{"formula": "a Ga dangling bond (backed by three N) near the interface of SiO2 on the polar faces of GaN", "case": "0.7 Å into the GaN from interface 1, the Ga face, (0001), of GaN against SiO2, total charge 0, reaction: Ga• + HF → Ga-F + H", "xc": "r2SCAN meta-GGA", "remark": "one path at one site in one model; may include a change elsewhere in the stack; not checked against measurements", "asymptotic reaction energy (separated reactants to separated products) [eV]": 0.53}
{"formula": "•N≡Ga3 center near the interface of Al2O3 on GaN(0001)", "case": "1.1 Å into the GaN from interface 2, the N face, (000-1), of GaN against Al2O3, total charge 0, reaction: N• + H2 → N-H + H", "xc": "r2SCAN meta-GGA", "remark": "one path at one site in one model; not checked against measurements", "asymptotic reaction energy (separated reactants to separated products) [eV]": -0.09}